Calculated properties

[r2SCAN+rVV10 on rev-vdW-DF2 geometries] adsorbate-free Cu(100) surface, ordered monolayer of the phosphonic acid C6H7O3P (R-PO(OH)2 → RPO3H* + ½ H2, R = phenyl), coverage 3.94 molecules nm⁻², 2 per surface cell (remark: not checked against measurements): reaction energy per molecule (from the uncoated surface and the gas, negative if favourable) = -2.39 eV, work function of the uncoated surface = 4.67 eV
[BEEF-vdW on rev-vdW-DF2 geometries] adsorbate-free Ru(0001) surface, ordered monolayer of the sulfonic acid C12H26O3S (R-SO3H → RSO3* + ½ H2, R = dodecyl), coverage 4.54 molecules nm⁻², 2 per surface cell (remark: not checked against measurements): reaction energy per molecule (from the uncoated surface and the gas, negative if favourable) = -1.99 eV, work function of the uncoated surface = 5.23 eV